DFT results

trigonal Mo4Se5Te3 (space group P3m1); optB86b-vdW; volume 22.2 Å³/atom
tetragonal BaSrCa2Sb2O (space group I4mm), -2.4% biaxial strain in the (001) plane; PBEsol; volume 27.4 Å³/atom
ZrCu2Ga (space group Fm-3m), -0.75% uniaxial strain along [111]; HISS+SOC; volume 14.8 Å³/atom
double perovskite LiLa2NbO6; r2SCAN; volume 12.9 Å³/atom